Computed values

rhombohedral aluminium carbide, -1.2% uniaxial strain parallel to [11-20] / PBEsol / total energy per atom referenced to zero strain: 1.497 meV/atom / σ (uniaxial, tension positive): -3.477 GPa